1. Nd2CuScS5 in Cmc2_1, No. 36: r2SCAN shifted to the HSE06 gap long-wavelength refractive index 2.90, electronic contribution to the dielectric constant 8.41, 589 nm refractive index 2.90, birefringence Δn at long wavelengths 0.064, 589 nm birefringence 0.279, photon energy at which the direct absorption coefficient reaches 1 μm⁻¹ 1.45 eV